{"formula": "Al2O3", "sg": "R-3c", "case": "corundum-type structure, in compression along [0001], other stresses relaxed", "xc": "r²SCAN", "length of the most stretched Al–O bond at 22% compressive strain [Å]": 1.846}